DFT results

| Compound | Symmetry | Method | Largest on-site spin moment (sphere-integrated) [Bohr magnetons] | Energy change from the most favourable altermagnetic order to the most favourable competing order [meV per magnetic atom] |
|---|---|---|---|---|
| K2Co2F7 | Ama2 | r2SCAN+U | 3.08 | -33 |